DFT results

When wurtzite BP (+2% biaxial strain parallel to (0001), zero out-of-plane strain) is calculated with DFT (PBEsol), the E_strain is 13.01 meV/atom and the mean in-plane normal stress in the tension-positive convention is 8.711 GPa.
When ordered Si0.5Ge0.5 (Pmma, No. 51) (ε_biax = -1% in the (001) plane) is calculated with Tersoff (force field), the E_strain is 2.033 meV/atom and the mean in-plane normal stress in the tension-positive convention is -1.544 GPa.
When ordered Sn0.25Si0.75 (P-4m2, No. 115) (ε = -2.4% along [100], all other strain components zero) is calculated with DFT (r2SCAN), the E_strain is 6.855 meV/atom and the stress along the uniaxial loading direction (positive for tension) is -4.000 GPa.
When zinc-blende ZnS (F-43m) (-1.5% biaxial strain in the (001) plane) is calculated with Stillinger-Weber (force field), the E_strain is 2.748 meV/atom and the mean in-plane normal stress in the tension-positive convention is -1.600 GPa.
We ran GFN1-xTB (tight binding) on InN (+4.5% biaxial strain parallel to (0001), zero out-of-plane strain) and found that its E_strain is 34.58 meV/atom and its mean in-plane normal stress in the tension-positive convention is 6.409 GPa.
When wurtzite SiC (+3% biaxial strain parallel to (0001), zero out-of-plane strain) is calculated with GFN1-xTB (tight binding), the E_strain is 30.82 meV/atom and the mean in-plane normal stress in the tension-positive convention is 13.65 GPa.
We ran rev-vdW-DF2 on C (R-3m, No. 166) (+2.4% biaxial strain parallel to (0001), zero out-of-plane strain) and found that its E_strain is 35.41 meV/atom and its mean in-plane normal stress in the tension-positive convention is 26.12 GPa.
When ordered Ga0.5Al0.5Sb (P-4m2, No. 115) (+2.25% biaxial strain parallel to (001), zero out-of-plane strain) is calculated with PET-OMat-S+D3(BJ) (machine-learned potential), the E_strain is 10.22 meV/atom and the mean in-plane normal stress in the tension-positive convention is 2.412 GPa.
When AlBNP (P3m1) (+1.6% biaxial strain in the (0001) plane) is calculated with DFT (PBE), the E_strain is 7.388 meV/atom and the mean in-plane normal stress in the tension-positive convention is 6.286 GPa.
When zinc-blende InP (F-43m) (+2.4% uniaxial strain along [110]) is calculated with DFT (PBE), the E_strain is 3.784 meV/atom and the stress along the uniaxial loading direction (positive for tension) is 1.919 GPa.
We ran SevenNet-l3i5 (machine-learned potential) on hcp Mg (ε_biax = +1% in the (0001) plane) and found that its E_strain is 0.664 meV/atom and its mean in-plane normal stress in the tension-positive convention is 0.459 GPa.
We ran bond-order (force field) on GaAs (-4.5% biaxial strain parallel to (111), zero out-of-plane strain) and found that its E_strain is 57.01 meV/atom and its mean in-plane normal stress in the tension-positive convention is -9.748 GPa.
When Ge3Si (P3m1) (-4.5% biaxial strain in the (0001) plane) is calculated with Tersoff (force field), the E_strain is 57.49 meV/atom and the mean in-plane normal stress in the tension-positive convention is -9.841 GPa.
When rock-salt BaS (Fm-3m, No. 225) (ε_biax = +0.75% in the (111) plane) is calculated with PET-OMat-S (machine-learned potential), the E_strain is 0.817 meV/atom and the mean in-plane normal stress in the tension-positive convention is 0.513 GPa.
We ran DFT (PBEsol) on Cu2O (Pn-3m) (+0.5% biaxial strain in the (001) plane) and found that its E_strain is 0.083 meV/atom and its mean in-plane normal stress in the tension-positive convention is 0.216 GPa.
When Hf2Ge (I4/mcm) (+2.4% biaxial strain in the (001) plane) is calculated with BLYP, the E_strain is 17.90 meV/atom and the mean in-plane normal stress in the tension-positive convention is 5.660 GPa.
When CdTe (ε_biax = +2% in the (001) plane) is calculated with LAK, the E_strain is 3.513 meV/atom and the mean in-plane normal stress in the tension-positive convention is 0.755 GPa.
When AlAs (+1.5% strain applied along the [111] axis) is calculated with LAK, the E_strain is 2.329 meV/atom and the stress along the uniaxial loading direction (positive for tension) is 2.122 GPa.
We ran CHGNet 0.3.0 (machine-learned potential) on CsCl-type AuZn (ε_biax = +1.6% in the (001) plane) and found that its E_strain is 0.158 meV/atom and its mean in-plane normal stress in the tension-positive convention is 0.149 GPa.
We ran GFN1-xTB (tight binding) on clausthalite (PbSe) (ε = -3% along [001], all other strain components zero) and found that its E_strain is 23.13 meV/atom and its stress along the uniaxial loading direction (positive for tension) is -10.01 GPa.
We ran PET-OMAD-S+D3(BJ) (machine-learned potential) on zinc-blende BeSe (-1.5% strain applied along the [111] axis) and found that its E_strain is 1.934 meV/atom and its stress along the uniaxial loading direction (positive for tension) is -2.490 GPa.
We ran MACE-MPA-0 (machine-learned potential) on HfSiC2 (R3m, No. 160) (-1% strain applied along the [0001] axis) and found that its E_strain is 0.965 meV/atom and its stress along the uniaxial loading direction (positive for tension) is -2.302 GPa.
We ran revTPSS on InAl2P2As (I-4m2, No. 119) (ε_biax = -1.5% in the (001) plane) and found that its E_strain is 3.680 meV/atom and its mean in-plane normal stress in the tension-positive convention is -1.656 GPa.
When cubic CdSe (F-43m, No. 216) (ε_biax = +0.8% in the (001) plane) is calculated with PBE+D3(BJ), the E_strain is 0.414 meV/atom and the mean in-plane normal stress in the tension-positive convention is 0.312 GPa.
When dolomite CaMgC2O6 (R-3) (-3% biaxial strain in the (0001) plane, other dimensions held) is calculated with PET-OMat-S (machine-learned potential), the E_strain is 16.98 meV/atom and the mean in-plane normal stress in the tension-positive convention is -8.743 GPa.
We ran r²SCAN+rVV10 on MgO (ε_biax = +1% in the (110) plane) and found that its E_strain is 1.981 meV/atom and its mean in-plane normal stress in the tension-positive convention is 4.035 GPa.
When hexagonal Na3P (P63/mmc) (+2% biaxial strain in the (0001) plane, other dimensions held) is calculated with PBEsol+D3(BJ), the E_strain is 4.385 meV/atom and the mean in-plane normal stress in the tension-positive convention is 1.563 GPa.
When MgBe2N2 (P-3m1) (-0.5% uniaxial strain along [0001]) is calculated with TPSS, the E_strain is 0.257 meV/atom and the stress along the uniaxial loading direction (positive for tension) is -1.945 GPa.
When Ta (Im-3m, No. 229) (ε_biax = +0.5% in the (001) plane) is calculated with spline MEAM (force field), the E_strain is 0.759 meV/atom and the mean in-plane normal stress in the tension-positive convention is 1.304 GPa.
We ran Tersoff (force field) on zinc-blende ZnO (ε_biax = +1.2% in the (001) plane) and found that its E_strain is 1.450 meV/atom and its mean in-plane normal stress in the tension-positive convention is 1.484 GPa.
When fluorite-type CoSi2 (Fm-3m, No. 225) (ε = +2% along [110], all other strain components zero) is calculated with GFN1-xTB (tight binding), the E_strain is 4.086 meV/atom and the stress along the uniaxial loading direction (positive for tension) is 4.549 GPa.
When rock-salt NaF (ε = -3% along [110], all other strain components zero) is calculated with PET-OMat-S+D3(BJ) (machine-learned potential), the E_strain is 3.485 meV/atom and the stress along the uniaxial loading direction (positive for tension) is -3.138 GPa.